Simulation summary

compound	space group	case	theory	result
NiLaGe₃	I4mm	-	DFT (r2SCAN)	r2SCAN resistivity of a square wire of width 8 nm at 300 K 24.6 μΩ-cm
Al₂ZnSiAs₄	I4̄2m	-	DFT (r2SCAN)	cell volume per atom 22.2 Å^3/atom
CsYZnS3	Cmcm	-	DFT (PBEsol)	shear modulus μ 19 GPa; E 47 GPa
AcBr₃	R3̄c	-	DFT (r2SCAN)	E_f -2.28 eV/atom
CdSiP2	Pna21	-	DFT (r2SCAN)	cell volume per atom 21.3 Å^3/atom
Na3Cu3SeS2	Cmcm	-	hybrid DFT (HSE06)	calculated Eg 1.46 eV
CaCdFeTaO6	R3	-	r2SCAN+U	cell volume per atom 11.8 Å^3/atom
Ta₂Au₃Cu₃Te₈	R3m	temperature: 600, bands: hse06, carriers: holes, doping: 19	r2SCAN's bands fitted to HSE06's (with spin-orbit coupling)	band gap used in the calculation (HSE06 with spin-orbit coupling) 1.67 eV